Calculated properties

With HSE06@PBE, we obtain for wurtzite BeO a theoretical energy band gap of 9.29 eV. As measured, BeO (P63mc) has a band gap of 10.4 eV.